DFT results

| Formula | Space group | System | Method | Remark | Result |
|---|---|---|---|---|---|
| fluorite CoSi2(110) with a flat, clean surface | - | primitive surface cell | LAK + Boltzmann transport | the same calculation in r2SCAN missed its lab check on pure metals; the bare face reconstructs in a wider cell | degree of diffuse electron scattering, 1 - p (0 when purely specular) 0.247; dρ/d(1/t) per surface in the thick-film limit, averaged over transport directions 4.35 μΩ cm nm; surface-scattering contribution to the resistivity–thickness product per surface, thick-film limit, current along [1-10] 0.91 μΩ cm nm; surface-scattering contribution to the resistivity–thickness product per surface, thick-film limit, current along [001] 7.79 μΩ cm nm; diffuse scattering fraction 1 - p before relaxation (0 for specular scattering) 0.226; resistivity size-effect coefficient per surface, Δρ × t, thick-film limit, diffuse limit (p = 0) 17.57 μΩ cm nm |
| formation of the PH3⁺/NiCl2⁻ ion pair in electron collisions with free NiCl2(PH3) molecules | - | - | r2SCAN-D4//ωB97X-D3(BJ) | not checked against measurements | thermochemical threshold Eth(0 K) 7.93 eV |
| cubic RuAl intermetallic | Pm-3m | vacancy-mediated migration of Pt, on Al's site, paired with a vacancy of Al | PBEsol on r2SCAN geometries | the same calculation in r2SCAN missed its lab check; a lower, disordered structure isn't counted; a structure wasn't relaxed in its final electronic state; an upper bound; the vacancy wasn't relaxed in its final electronic state | extrinsic diffusion activation energy (fixed vacancy concentration) 3.08 eV |
| second transition state in the aqueous cleavage of the Si-O bond of Si-OH at a corner of the cage Si4O6, whose other corners bear H (a cluster model of SiO2) by HF2⁻ | - | 3 further explicit waters, etchant at 1 mol/L, associative path; at this point: Si-O forms and H transfer | ωB97M-V/SMD//B3LYP-D4 | - | Wiberg bond index of the Si–O bond to the leaving group 0.61; net atomic charge of the silicon centre from intrinsic atomic orbitals 1.88 e; partial charge on the leaving oxygen from intrinsic atomic orbital analysis -0.80 e; Wiberg bond index (WBI) for the incipient Si–O bond 0.09 |
| polar o-phase (Pca21) Hf0.5Zr0.5O2 (001) layer between two grounded Ni (001) contacts | - | 8 cation planes thick, ordered alloy, fcc Ni strained to fit the film, abrupt single-domain model, polarization counted from cubic fluorite | r2SCAN+rVV10 | this method missed its lab check; includes any change in the interface's bonding | change in electron barrier height on polarisation reversal (pointing away from the electrode minus towards it) -0.17 eV; switching-induced shift of the electron injection barrier, extrapolated to a thick film (P away from minus toward the electrode) -0.15 eV; effective interfacial screening length -0.012 Å |
| amorphous In-Ga-Zn oxide (In:Ga:Zn = 2:3:1) | - | O atom (bonded to 1 In and 2 Ga; 2.53 Å from the defect) at interstitial H (charge -1; as a hydroxyl; nearest metals Ga at 2.5 Å, Ga at 2.6 Å, Ga at 2.6 Å, In at 2.9 Å and In at 2.9 Å) | r²SCAN | such values missed their lab check; a learned potential made the glass; it may ionize in a larger cell; metals trap two of the electrons, and in HSE06 such forms are almost never as stable as charge +1 | C_Q (e²qQ/h) of ¹⁷O 4.76 MHz; η (EFG) 0.70 |
| H_i defect in amorphous In-Zn oxide, cation ratio In:Zn = 1:2 | - | 156-atom sample no. 3 | r2SCAN + transition-state theory | a learned potential made the glass; the activation energy is too high, to judge by measurements | activation energy for defect diffusion (charge +1, 100–400 °C) 1.47 eV; Arrhenius pre-exponential of the diffusivity as log10(D0 in cm²/s), q = +1, T = 100–400 °C -0.2 |
| BaOs4Sb12 | Im-3 | r2SCAN structure | LAK + Boltzmann transport with a constant mean free path | not checked against measurements | transverse ordinary magnetoresistance Δρ/ρ0 (three-axis mean, B × mean free path = 100 T·nm) 5.8 %; transverse ordinary magnetoresistance Δρ/ρ0 (three-axis mean, B × mean free path = 1000 T·nm) 100 %; longitudinal orbital MR (three-axis average, field × mean free path = 100 T nm) 2.5 %; longitudinal orbital MR (three-axis average, field × mean free path = 1000 T nm) 33 % |
| wurtzite GaN with 8.33% Zn and 8.33% Hf on the cation sublattice | - | stress-free, one quasi-random Ga40Zn4Hf4N48 cell | r²SCAN | not checked against measurements | √(C33^D/ρ) 7.25 km/s |
| HCN* on Ir(211) | - | - | rev-vdW-DF2 | - | minimum adsorbate–surface C–Ir distance 2.00 Å; minimum adsorbate–surface N–Ir distance 1.92 Å; C–H bond distance in the adsorbate 1.09 Å; C–N bond distance in the adsorbate 1.26 Å |
| aqueous [Mn(C5H7O2)(H2O)4]⁺ | - | octahedral, sextet, ligand bound by 2 carbonyl O; ligand, in any protonation state: acetylacetonate | ωB97M-V/SMD//B3LYP-D4 with no outer waters | - | energy of the highest occupied molecular orbital -8.672 eV; LUMO energy level (E_LUMO, potentially a diffuse state) 0.480 eV; continuum solvation free energy ΔG_solv -288.0 kJ mol⁻¹; electric dipole moment with respect to the center of mass 8.78 D |
| Rh(C2H5)F* → RhF* + C2H5* on Al/Rh-terminated RhAl(110) | - | - | RPBE//rev-vdW-DF2 | further bonds break past the saddle | intrinsic activation energy of the surface step, from the adsorbed reactant 0.85 eV |
| H-transfer step from adsorbed CHCC to the Ru(10-15) surface, CHCC* → CCC* + H* | - | - | optB88-vdW//rev-vdW-DF2 | not checked against measurements | energy change of the surface reaction, each species adsorbed on its own 0.36 eV |
| D023-ZrGa3 | I4/mmm | r2SCAN structure | PBEsol + Boltzmann transport with a constant mean free path | the same calculation in r2SCAN missed its lab check; so anisotropic that a polycrystal's value can lie far from the mean | 1/(e·abs(mean RH)) at 295 K 3.96 ×10²² cm⁻³; 295 K Hall mobility per nm of MFP 0.878 cm²/(V s) |
| h-BN | - | Y dopant on a B site (YB) | HSE | the host's gap may be too narrow | donor level (+/0) above Ev 0.64 eV; donor level (+/0) below Ec 4.87 eV; acceptor level (0/-) above Ev 5.06 eV; acceptor level (0/-) below Ec 0.46 eV |
| orthorhombic CaSi (calcium silicide) | Cmcm | vacancy on the Ca sublattice (VCa) | RPBE + transition-state theory with r2SCAN vibrations | the same calculation in r2SCAN missed its lab check on diffusion in compounds | base-10 logarithm of the a-axis defect diffusivity in cm²/s at 300 °C -11.8 |
| diamond cubic Si | Fd-3m | C–As complex (CSi–AsSi), charge -1, atom: As with 3 Si at 2.38 to 2.39 Å and 1 C at 3.02 Å, part of the defect | PBEsol ΔSCF on r2SCAN geometries | such values missed their lab check; one k-point can split like atoms by about 0.3 eV | As 3d core-level binding energy shift relative to substitutional As on the Si site in charge state +1 -1.46 eV |
| CuAu-ordered GaAlAs2 | P-4m2 | W on Al's site, an ordered alloy | DD-RSH-CAM | - | shortest W–As separation, defect charge +1 2.46 Å; tungsten displacement from the lattice site in the +1 charge state 0.02 Å; shortest W–As separation, defect charge 0 2.44 Å; tungsten displacement from the lattice site in the 0 charge state 0.02 Å; shortest W–As separation, defect charge -1 2.42 Å; tungsten displacement from the lattice site in the -1 charge state 0.03 Å |
| process SiH2I2(g) + e⁻ → SiH2I(g) + I⁺(g) + 2e⁻ | - | - | PBE0-D3(BJ)//ωB97X-D3(BJ) | not checked against measurements | thermochemical threshold Eth(0 K) 13.41 eV |
| Si-terminated fluorite NiSi2(111) with one surface Si vacancy per cell | - | cut with its top layer 0.78 Å above the next (Ni) layer, 151 Å² surface cell | r²SCAN | not checked against measurements | k∥-conserving fraction of electron reflection 0.85; fraction of electron reflection that is interband 0.24 |
| CH2CH(a) → C2H2(a) + H(a) on CoSi(100)-Co/Si | - | - | rev-vdW-DF2 | not checked against measurements | energy change of the surface reaction, each species adsorbed on its own 0.82 eV |
| a-InGaZnO (In:Ga:Zn = 1:2:1) | - | O atom (neighbours In at 2.07 Å (which has 5 O), In at 2.09 Å (5 O), In at 2.24 Å (5 O); 3.09 Å from the defect) at an O vacancy holding two H (charge +1; as H2; the missing O was bonded to 2 In, 1 Ga and 1 Zn; nearest metals Zn at 2.3 Å, In at 2.3 Å, In at 2.5 Å, Ga at 2.5 Å and In at 3.3 Å) | LAK on r2SCAN geometries | not checked against measurements; a learned potential made the glass; this form is never the stable one in HSE06 | ¹⁷O a_iso -21.8 MHz; smallest-magnitude principal value of the ¹⁷O hyperfine tensor -14.3 MHz; intermediate-magnitude ¹⁷O A-tensor principal component -14.5 MHz; ¹⁷O hyperfine coupling Azz (largest-magnitude principal value) -36.4 MHz |
| gas-phase reaction WO2Br2 + NH3 → WO2Br(NH2) + HBr | - | - | ωB97M(2)//PBE0-D3(BJ) | not checked against measurements; the barrier from the reactants' complex may be much higher | one-step activation enthalpy at 298 K relative to the separated reactants 71.6 kJ mol⁻¹ |
| tetragonal PdO | P42/mmc | r2SCAN structure | r2SCAN + spin-orbit coupling + Boltzmann transport with a constant relaxation time | the same calculation in r2SCAN missed its lab check on Hall coefficients for a constant mean free path; it has a gap, or nearly one, in some functional, so may be no metal; the mean Hall coefficient's sign depends on the scattering that is assumed | low-field ordinary Hall constant at 295 K for a field applied along the a direction (positive if hole-like) -24.7 ×10⁻¹⁰ m³/C; low-field ordinary Hall coefficient RH at 295 K for B ∥ c 12.2 ×10⁻¹⁰ m³/C; directional mean of the ordinary Hall coefficient for ωcτ ≪ 1 at 295 K (RH < 0 for electrons) -12.4 ×10⁻¹⁰ m³/C |